gaseous Mo(OMe)3 (name: trimethoxomolybdenum) was studied in binary-encounter-Bethe (BEB) theory on Hartree-Fock orbitals with an ωB97M-V threshold (remark: not checked against measurements; Hartree-Fock's electronic state may differ from DFT's), where its ⟨σ_ion v⟩ for Maxwellian electrons at kT_e = 2 eV equals 4.1e-16 m³/s, its ⟨σ_ion v⟩ for Maxwellian electrons at kT_e = 3 eV equals 3e-15 m³/s, its ⟨σ_ion v⟩ for Maxwellian electrons at kT_e = 5 eV equals 1.9e-14 m³/s and its ⟨σ_ion v⟩ for Maxwellian electrons at kT_e = 10 eV equals 1.1e-13 m³/s. Within a mean-field microkinetic model on RPBE//rev-vdW-DF2 (worse than guessing on published processes), thermal ALD of NiAl on Al/Ni-terminated NiAl(110) using NiCl2 and then AlH(CH3)2 (doses: 10 Pa for 2 s then 100 Pa for 10 s, with 5 s purges) (remark: this model missed its lab check; growth from the precursor alone may be false; saturation is unsure, as dense layers rebuild the surface; growth, off the film's composition, with solid C favoured; the amount may depend on the film's assumed reach; the co-reactant alone keeps depositing its own metal) is found to have a net Al loading per cycle at T = 400 °C of 3.8 atoms/nm² and a net Ni loading per cycle at T = 400 °C of 6.4 atoms/nm². the Al_Ni substitutional defect at the NiAl(110)/Ru(0001) coincidence-lattice interface (interfacial area of 0.93 nm² per antisite, 8:15 surface-cell matching, rotated 30°, strains of -0.2% and -2.2% applied to Ru) was studied in RPBE (remark: not checked against measurements; an idealized interface, with no sites tried inside the Ru), where its minimum segregation energy over all sites, relative to a substitutional site in bulk NiAl (negative if bound) equals -1.41 eV. Within r²SCAN, a Zn atom (neighbours O at 1.90, 1.94, 2.10 and 2.17 Å; nearest metal Zn at 2.65 Å; 2.21 Å from the defect) at an O vacancy (charge +1; the missing O was bonded to 1 In, 1 Ga and 2 Zn; nearest metals Ga at 1.9 Å, Zn at 2.2 Å, Zn at 2.3 Å, In at 2.5 Å and Zn at 3.3 Å) in amorphous InGaZnO4 (a-InGaZnO4) (remark: a learned potential made the glass; it may ionize in a larger cell; this form is never the stable one in HSE06) is found to have a site-projected s spin magnetisation (PAW sphere) of 0.004 electrons, an α minus β p-electron population in the atom's PAW sphere of 0.004 electrons and a d-orbital spin population in the atom's PAW sphere of 0.009 electrons. An interstitial Si atom in zinc-blende CdS (F-43m, #216) was studied in HSE, where its nearest-neighbour Si–S distance, charge state 0 equals 2.06 Å. The reaction Hf(NMe2)4 → C8H23HfN4* + H* (by C-H scission; Hf(NMe2)4 = tetrakis(dimethylamido)hafnium) at a full inhibitor layer of iodoethane (bound by EtI → C2H4* + I* + ½ H2; 2.7 per nm²) on clean W(110) (A = 1.48 nm² per cell) was studied in r²SCAN+rVV10 (remark: not checked against measurements; the inhibitors move aside, over an unknown barrier), where its TS energy relative to separated reactants equals 0.50 eV, its Ea from the adsorbed state equals 1.32 eV, its ΔETS, inhibited minus uninhibited surface, each at its best site equals 4.12 eV and its ΔE_rxn (separated reactants → adsorbed products) equals -0.16 eV. acetic acid adsorbed on hydroxylated wurtzite ZnO(10-10), with 3.0 terminal OH, 3.0 bridging OH and 3.0 H2O per nm² (molecular adsorption, coverage 0.75 nm⁻²) was studied in r²SCAN+rVV10 (remark: at best metastable, as a reacted form is lower in r2SCAN+rVV10), where its shortest O-H···O hydrogen bond length, from the adsorbate's H to the acceptor equals 1.52 Å, its largest O-H bond length change, adsorbed minus free molecule equals 0.065 Å, its largest C-O bond length change, adsorbed minus free molecule equals -0.052 Å and its largest C-H bond length change, adsorbed minus free molecule equals 0.007 Å. Within ωB97X-D3(BJ), gaseous SiMe3I (name: iodotrimethylsilane) is found to have a Hirshfeld atomic charge of Si of 0.35 e, a net charge on each methyl ligand from Hirshfeld population analysis of -0.07 e and a Hirshfeld atomic charge of I of -0.14 e. A C atom (in C2H7AlN; bonded to 3 H and C) of the adsorbed product of the step N-AlEt2* + NH3 → N-AlEt(NH2)* + C2H6 (earlier: AlEt3 monomer binds at N-H and loses Et as C2H6) on (10-10) surface of AlN with one NH2 group bound to each outermost aluminum atom and one hydrogen atom to each outermost nitrogen atom (adsorbed at an areal density of 1.08/nm²) was studied in PBEsol ΔSCF on r²SCAN+rVV10 geometries (remark: not checked against measurements; the product may have lower forms), where its C 1s BE shift from gas-phase Et3Al (reference atom: C bonded to 3 H and C) equals -1.24 eV. Within r²SCAN+rVV10, the reaction O-Sn(NMe2)3* + H → O-Sn(NMe2)2* + HNMe2 (ligand's removal by a hydrogen atom; following O-H* + Sn(NMe2)4 → O-Sn(NMe2)3* + HNMe2; the grafted Sn is bonded to one O of the surface) on α-cristobalite SiO2(101) with 4.9 Q3 silanols (single Si-OH) per nm² (A = 1.63 nm² per surface cell) is found to have a Bader charge of reacting Sn (TS) of 2.15 e, a Bader charge of reacting N (TS) of -1.12 e and a Bader charge of reacting H (TS) of -0.08 e. Within PBEsol + Boltzmann transport with a constant mean free path, Lu1 Pt2 Si1 (Pnma, #62) (r2SCAN-relaxed structure, c < b < a) (remark: not checked against measurements) is found to have a [ρ(B) − ρ(0)]/ρ(0) (orbital, B ⊥ J, mean of three axes, Bλ = 100 T nm) of 1.8 %, a [ρ(B) − ρ(0)]/ρ(0) (orbital, B ⊥ J, mean of three axes, Bλ = 1000 T nm) of 45 %, an orbital LMR at B × MFP = 100 T nm (mean of three axes) of 1.2 % and an orbital LMR at B × MFP = 1000 T nm (mean of three axes) of 33 %. Within r²SCAN+rVV10, wz-AlN:Mg,Ti with 8.33% Mg and 8.33% Ti as percentages of all cation sites ((0001) film, +2% biaxial strain, one Al40Mg4Ti4N48 SQS) is found to have a cell volume normalised by the number of cation sites of 21.86 Å³, a lattice parameter ratio c/a of 1.526, an average internal structural parameter u of 0.3922 and a mean in-plane stress (tensile positive) of 7.8 GPa. Within transition-state theory on optB88-vdW//r²SCAN+rVV10, (1-ethyl-1,4-cyclohexadiene)(ethylbenzene)ruthenium adsorbed on a full inhibitor layer of (dimethylamino)trimethylsilane (bound by SiMe3(NMe2) → SiC5H14N* + ½ H2; 1.9 per nm²) on bare Ru(0001) (1.57 nm² cell) (remark: not checked against measurements; with estimated vibrations) is found to have a decadic logarithm of the molecular desorption rate constant in s⁻¹ at 150 °C of 12.2. Al/Sc-terminated Al3Sc(111) with adsorbed H2O was studied in r²SCAN+rVV10//rev-vdW-DF2 (remark: the same calculation in rev-vdW-DF2 missed its lab check on binding energies), where its harmonic-oscillator adsorption free energy at 10 Pa, 200 °C equals 0.19 eV, its harmonic-oscillator adsorption free energy at 10 Pa, 300 °C equals 0.39 eV and its harmonic-oscillator adsorption free energy at 10 Pa, 400 °C equals 0.58 eV. One Ar atom in fluorine-doped silicate glass (SiOF) with 7 at% F (Si36F8O68 supercell) (energetically preferred site in one glass model, centered 3.44 Å from the nearest atom of the unperturbed network, closest approach Ar–O at 3.45 Å, guest at rest) was studied in r²SCAN+rVV10 (remark: the glass is a bond-switching model), where its Bader effective charge of argon equals 0.00 e, its greatest distance moved by any atom of the glass equals 0.03 Å and its E_strain (glass) equals 0.00 eV. the aqueous cleavage of the Si-O bond of Si((CH2)3NH2)(OH)2-OSiH3 (a cluster model of a low-k film or a silane's monolayer) by water (neat H₂O, 3 added explicit H₂O, associative route other than the lowest-lying one located) was studied in PBE0-D3(BJ)/SMD//B3LYP-D4 (remark: this method missed its lab check), where its largest free energy barrier at 25 °C measured from the reactants or any preceding minimum equals 70.2 kJ/mol. wz-ZnO with a cation-site Cd concentration of 16.7% (zero stress, one Zn40Cd8O48 SQS supercell, best unconstrained minimum-energy path found for switching 48 f.u.) was studied in r²SCAN+rVV10, where its transition-state cell volume normalised by the number of cation sites equals 25.08 Å³, its saddle-point c/a ratio equals 1.579 and its theoretical band gap Eg (at the transition state) equals 0.92 eV. Within RPBE//rev-vdW-DF2, splitting of RhCl(CO)* into co-products RhCl* and CO* on the (111) face of rhodium (remark: an earlier saddle may be higher) is found to have an activation barrier relative to the adsorbed reactant of 0.63 eV. Within r²SCAN, Al2 Pt1 (Fm-3m, #225) (CaF2 prototype, tensile axis ∥ [110], all other σij = 0) (remark: past the first instability in r2SCAN) is found to have a bond distance r_Pt–Al (bond with the largest elongation, ε_tensile = 20%) of 2.839 Å, a bond distance r_Pt–Al (bond with the largest elongation, ε_tensile = 21.2%) of 2.861 Å and a bond distance r_Pt–Al (bond with the largest elongation, ε_tensile = 21.9%) of 2.873 Å. C on O's site in a stack of amorphous HfO2 between TiN(001) electrodes with 5.2 more O per nm² (in the electrode's outer plane at interface 1, at a site bonded to 1 Hf + 1 Ti, 8.6×10¹³ per cm²) was studied in r²SCAN (remark: one site in one model; the defect moves or rebonds away from this site), where its C–N bond length, the shortest bond of the C atom equals 1.37 Å and its Bader charge of the C atom equals -0.82 e. Within r²SCAN+rVV10, a full inhibitor layer of trimethoxy(propyl)silane (bound by Si(nPr)(OMe)3 → SiC6H15O3* + ½ H2) on clean Pt(111) (in-plane cell area 1.67 nm², areal density of 1.8 molecules/nm²) is found to have a largest opening diameter after removal of the most weakly bound molecule of 5.9 Å, a fractional surface coverage by the molecules' van der Waals spheres of 0.89, a diameter of the largest gap in the layer of 1.7 Å and an average elevation of the molecules' outermost atoms above the surface of 6.5 Å. the gas-phase reaction SiMe3(dmae) → SiMe3 + dmae (dmae: 2-dimethylaminoethoxo) was studied in a collision-limit estimate on PBE0-D3(BJ) (remark: not checked against measurements), where its log10 of the upper limit to the high-pressure-limit rate constant (s⁻¹) at 200 °C equals -29.5, its log10 of the upper limit to the high-pressure-limit rate constant (s⁻¹) at 300 °C equals -20.8 and its log10 of the upper limit to the high-pressure-limit rate constant (s⁻¹) at 400 °C equals -14.7. Within ωB97X-D3(BJ), the gas-phase reaction Hf(CH3)2Cp2 + cyclo[NHSiH2NHSiH2] → Hf(NHSiH2NHSiH2(cyclo[CHCHCHCHCH]))(CH3)2Cp (second reactant: a molecular model of a silazane ring of two Si; surface modeled: silicon nitride) (remark: a structure keeps a stray imaginary mode) is found to have an internuclear distance of the reacting Si–N bond in the second reactant of 1.73 Å, a second-reactant Mayer bond order for the Si–N bond that undergoes reaction of 1.05 and a Hirshfeld atomic charge of Si at the reaction center in reactant 2 of 0.42 e. the gas-phase reaction MoCl4(NCMe)2 + H2 → MoHCl3(NCMe)2 + HCl (NCMe: acetonitrile) was studied in ωB97M(2)//PBE0-D3(BJ) (remark: not checked against measurements), where its enthalpy of reaction at 298 K equals 100.4 kJ/mol. Within transition-state theory on r²SCAN+rVV10, the reaction O-H* + Ru(tmm)(CO)3 → O-Ru(CO)3(tmm·H)* (Ru(tmm)(CO)3 = tricarbonyl(trimethylenemethane)ruthenium) at a full inhibitor layer of acetic acid (bound by AcOH + OH* → C2H3O2* + H2O; 4.1 per nm²), less one molecule per cell, on amorphous TiO2 with 4.1×10¹⁴ OH/cm² (1.46 nm² supercell, gas pressure 10 Pa) (remark: not checked against measurements; one patch of a glass that a learned potential made; the product can fall back, so it assumes a further step that takes 1 s; with estimated vibrations) is found to have a log10 of the net rate per site in s⁻¹ at 150 °C, ignoring competing reactions of -4.9, a log10 of the net rate per site in s⁻¹ at 250 °C, ignoring competing reactions of -5.3 and a log10 of the net rate per site in s⁻¹ at 350 °C, ignoring competing reactions of -6.6. Si-site C at the (111) ESF in Si (Fd-3m, #227) (q = 0) was studied in PBEsol on rescaled r²SCAN geometries (VASP) (remark: not checked against measurements), where its segregation energy at the site closest to the fault plane (negative = bound) equals 0.019 eV and its minimum segregation energy among sites near the fault, negative if attractive equals 0.000 eV. Within ωB97M-V//PBE0-D3(BJ), the gas-phase reaction PtF5 → PtF4 + F (remark: not checked against measurements; unsure, as CCSD(T) disagrees; spin-orbit coupling is treated only roughly) is found to have an enthalpy of reaction at 298 K of 125.5 kJ/mol. P42/nmc-phase ZrO2 with 12.5% Gd and 6.25% Si cation substitution, compensated by vacancies on 3.12% of the O sites (relaxed lattice parameters and positions (zero stress), one Zr26Gd4Si2O62 SQS, no configurational averaging) was studied in r²SCAN+rVV10 (remark: the tetragonal cell is distorted, and is tetragonal only on average), where its average Bader charge of Gd equals 2.22 e, its average Bader charge of Zr equals 2.69 e, its average Bader charge of Si equals 3.31 e and its average Bader charge of O equals -1.38 e. Within rev-vdW-DF2, the fragmentation of surface-bound SiI2CH3 into CH3 and SiI2 adsorbates on ZrSi2(021) (Si as the terminating layer, unit cell edges c < a < b) (remark: not checked against measurements) is found to have a ΔrE for separately adsorbed species of -0.34 eV. Within optB88-vdW//r²SCAN+rVV10, the reaction O-H* + Hf(MeCp)2Me2 → O-Hf(MeCp)Me2* + MeCpH (Hf(MeCp)2Me2 = dimethylbis(methylcyclopentadienyl)hafnium) at a full inhibitor layer of butanethiol (bound by BuSH + OH* → C4H9S* + H2O; 3.3 per nm²) on amorphous HfO2 with 6.7×10¹⁴ OH/cm² (A = 1.19 nm² per cell) (remark: not checked against measurements; a higher saddle may lie on the way; a surface atom is drawn up, over an unknown barrier; an unconfirmed saddle; one patch of a glass that a learned potential made) is found to have a TS energy relative to separated reactants of 1.84 eV, an Ea from the adsorbed state of 2.93 eV and a ΔETS, inhibited minus uninhibited surface, each at its best site of 2.05 eV. the gas-phase ion-pair formation e⁻ + YCl2(OMe) → YCl2⁺ + OCH3⁻ + e⁻ was studied in ωB97M-V//ωB97X-D3(BJ) (remark: not checked against measurements), where its thermodynamic threshold energy at 0 K equals 10.15 eV. chlorine adatom on a free-standing MoS2 monolayer (areal density of adsorbates: 0.72 nm⁻²) was studied in RPBE-D3//r²SCAN+rVV10 (remark: not checked against measurements), where its adsorption energy (negative if bound) equals -0.86 eV and its E_ads (vs. ½ Cl2) equals 0.43 eV.